Calculated properties

DFT-PBEsol gives substitutional As on the Si site (AsSi) in Li2MgSi in P-43m, no. 215 (1 out of 8) a lattice constant a of 6.330 Å, a mean distance from the doped site to its 14 nearest neighbours of 2.979 Å and a change in volume per atom of 0.587 %. rev-vdW-DF2 predicts that NbS2Te2W in P-6m2, no. 187 has a lattice constant a of 3.319 Å and a lattice constant c of 13.65 Å. PBE+D3(BJ) predicts that the (001) surface of rutile SnO2 in P42/mnm (6.4 Å film) has a computed band gap of 0.84 eV. As measured, SnO2 (P42/mnm) has a band gap of 3.6 eV (n-type). DFT-PBE gives substitutional B on the C site (BC) (next to 1 Si) in C2SiZr in R3m, no. 160 (at a (0001) biaxial strain of +3.6% (ordered structure's axes), site fraction 1/14) a net spin moment of the cell of 1 μB and a largest spin moment on one atom of 0.203 μB. revPBE gives a neutral Al monovacancy (VAl) in ordered Nb3Al0.5In0.5 in Pm-3, no. 200 (32-atom supercell) a density of states within about 0.4 eV of the Fermi level of 1.246 states/eV per atom. DFT-PBEsol predicts that As2BaNi2 in C2/m, no. 12 (remark: doubtful: it includes the strain energy of another functional's geometry) has an energy of formation of -0.67 eV per atom. DFT (LDA) gives an atomically thin sheet of O3PbSe in P21/m, no. 11 (2-layer-thick film) an ionization potential of 5.93 eV. DFT (LDA) predicts that VAlBi in P3112 has a computed band gap of 0.00 eV. SevenNet-l3i5 (machine-learned potential) gives an InSn(010) slab in C2/m, no. 12 (6.6-Å-thick slab) a surface energy of 0.21 J/m². LAK predicts that O substituting for N in HfMoN2 in P-6m2 (1 in 18) (remark: doubtful: it includes the strain energy of another functional's geometry) has a substitution energy of -1.04 eV. WC predicts that a film, in (100) orientation, of ZnZr2 (t ≈ 8 Å, outermost Zn atoms replaced with Cd) has a density of states within about 0.2 eV of the Fermi level of 1.124 states/eV per atom. DFT-PBE gives the neutral O self-interstitial (O(i)) in rutile GeO2 in P42/mnm, no. 136 ((001) biaxial strain ε = -2%, 24-atom cell, Ge-rich limit) a defect formation energy of 6.34 eV. r2SCAN+rVV10 predicts that an ordered HgSe0.5Te0.5(11-20) slab in R3m, no. 160 (9.1-Å-thick slab) (remark: doubtful: it includes the strain energy of another functional's geometry) has a surface energy of 0.23 J/m². vdW-DF-cx predicts that neutral Au on the In site (AuIn) (site 3 of 5) in Au4In7Sb in Amm2, no. 38 (24-atom supercell) has a density of states within about 0.4 eV of the Fermi level of 0.341 states/eV per atom. DFT-PBE predicts that the (100) surface of HfZrN2 in Pmmn (7.9 Å film) (remark: doubtful: it includes the strain energy of another functional's geometry) has a surface energy of 2.56 J/m². DFT-PBE gives an O4SiTi(100) slab in Pmn21, no. 31 (8.5-Å-thick slab) a computed band gap of 2.19 eV. DFT (LDA) gives the neutral Si self-interstitial (Si(i)) in HfSSi in P4/nmm, no. 129 (referenced to the elemental phases, 24 atoms per supercell, biaxial ε_∥ = -1% in (001)) (remark: doubtful: it includes the strain energy of another functional's geometry) a defect formation energy of 5.27 eV. r2SCAN+rVV10 predicts that a neutral As vacancy (site 2 of 5) in Ga3Al3As5Sb in P3m1 (48-atom cell) (remark: doubtful: the moment doesn't fit the electron count, so bands are partly filled on this k-mesh) has a computed gap between filled and empty levels of 0.000 eV. PBE+D3(BJ) gives HfTiN2Cl2 in P21/m an energy of formation of -1.74 eV per atom. DFT (LDA) gives Al5As3GaI3 in Cm, no. 8 (remark: doubtful: it includes the strain energy of another functional's geometry) an energy of formation of -0.28 eV per atom. DFT (LDA) predicts that ordered In0.5Al0.25Ga0.25Sb in Pm, no. 6 has a volume of 30.8 Å³ per atom. DFT-PBE gives the (11-20) surface of Al2PSb in R3m (10.3 Å film) an ionization potential of 4.81 eV. DFT-r2SCAN predicts that Sc3HfZr2FeTe2 in Pm (remark: doubtful) has a density of states within about 0.4 eV of the Fermi level of 0.834 states/eV per atom. PBE+D3(BJ) predicts that AgCuO4 in Imma, no. 74 has a computed band gap of 0.00 eV.